Within r²SCAN, NbScO4 (#12) is found to have a mean electron mass of 1.03 electron masses.

Mg2GaPN4 (Pmn21) (-1.6% biaxial strain in the (001) plane) was studied in HSE06, where its calculated band gap equals 4.26 eV.